formula & case & functional & remark & core-level Ir 4f7/2 binding energy (from the Fermi level, calibrated to one measured line) [eV] & core-level Ir 4f7/2 binding-energy shift (relative to the substrate's own line) [eV] \\
\hline
pristine iridium (111) substrate & surface Ir atom (bonded to 9 Ir, and to C of the adsorbate; 0.2 Å above the adsorbate-free surface's top heavy atom; one of 2 alike) beside reacted Cr(CO)6 (split into C4CrO4 (on Ir) and 2 × CO (on Ir)), adsorbed at an areal density of 0.98/nm² & PBEsol ΔSCF on r²SCAN+rVV10 geometries & its lab check passed, but had no case like this; other products may be lower & 61.03 & 0.23 \\